Computed values

compound & system & functional & restoring force on the SiCl₃ group at t = 22.79 fs [eV/Å] & restoring force on the SiCl₃ group at t = 44.79 fs [eV/Å] & restoring force on the SiCl₃ group at t = 73.39 fs [eV/Å] & restoring force on the SiCl₃ group at t = 112.99 fs [eV/Å] & restoring force on the SiCl₃ group at t = 200.99 fs [eV/Å] \\
\hline
p(2×2)-reconstructed Si(100) slab (initially adsorbate-free, tilted dimers) with HCl added at an areal density of 6.8 nm⁻² & recoil ejection of SiCl3 from the surface, 1.18 nm² cell, 0 K, one simulation of a 4.343 eV kick along the outward normal to the whole SiCl₃ unit, which is anchored by 1 Si-Si bond and whose Si sits 1.03 Å below the top atom & r²SCAN molecular dynamics & 1.95 & 2.10 & 2.13 & 1.85 & 0.21 \\